DFT results

[r²SCAN] MgAl2SnO6 [R3]: CBM effective mass = 0.40 m_e
[BEEF-vdW] In4AlP2Sb3 [R3m] (remark: without LO-TO splitting): highest Γ-point phonon frequency = 405 cm⁻¹
[LDA] CsLiHgF6 [P3m1] (remark: doubtful: the average over energy may be far from the value at the Fermi level itself, and can even change the other way): electronic density of states near the Fermi level (within about 0.2 eV) = 0.849 states/eV per atom
[r²SCAN] Ti2In [P6_3/mmc] (remark: without LO-TO splitting): highest Γ-point phonon frequency = 275 cm⁻¹
[LDA] In4BiSb3 [P-43m], +2.4% uniaxial strain along [001] (remark: without LO-TO splitting): highest Γ-point phonon frequency = 171 cm⁻¹
[PET-OMAD-S (machine-learned potential)] GaNbO4 [I-4]: single-crystal elastic constant C44 = 22.77 GPa, Poisson's ratio (Hill) = 0.414, speed of sound (longitudinal, polycrystalline) = 6.679 km/s, shear sound speed (polycrystalline) = 2.556 km/s, θD^el = 295.1 K
[r²SCAN] Fr6Se2IBr [P-6m2], +2% biaxial strain in the (0001) plane, other dimensions held: ⟨dNN⟩ = 3.651 Å, smallest first-neighbour distance of bromine = 4.436 Å, maximum first-shell Br–neighbour separation r_max = 4.436 Å
[PBEsol] MgVN2 [R-3m] (remark: without LO-TO splitting): highest Γ-point phonon frequency = 713 cm⁻¹
[SevenNet-0 (machine-learned potential)] Ga4PAs2Sb [I-4]: ΔHf = -0.29 eV atom⁻¹
[PBEsol] ScInN2 [R-3m]: CBM effective mass = 0.71 m_e
[r2SCAN+D3(BJ)] Hf3ZrO8 [Pm] (remark: doubtful: it includes the strain energy of another functional's geometry): HfO2–ZrO2 mixing energy (Pnma endmembers as reference) = 0.358 meV atom⁻¹
[PBEsol] Ga3BP3Sb [P3m1]: electronic density of states near the Fermi level (within about 0.2 eV) = 0.161 states/eV per atom, isotropic shear modulus μ (Hill approximation) = 32.86 GPa, isotropic Young's modulus in the Voigt–Reuss–Hill (VRH) scheme = 86.70 GPa, single-crystal elastic constant C11 = 108.5 GPa, single-crystal elastic constant C12 = 66.71 GPa, single-crystal elastic constant C13 = 45.77 GPa